First-principles data

rhombohedral ordered In0.125Al0.875P [No. 160] | DFT (PBEsol) | density ρ: 2.720 g/cm³ | average nearest-neighbour interatomic distance: 2.374 Å | unit cell dimension a: 3.903 Å | cell parameter along the c axis: 76.54 Å | average distance from the In site to its 4 nearest neighbors: 2.486 Å
Al [Fm-3m] | DFT (PBEsol) | density ρ: 2.767 g/cm³ | average nearest-neighbour interatomic distance: 2.840 Å | unit cell dimension a: 4.016 Å | average distance from the Al site to its 12 nearest neighbors: 2.840 Å [measured: density 2.7 g/cm³ (fcc), a = 4.05 Å (fcc, 298 K, X-ray diffraction)]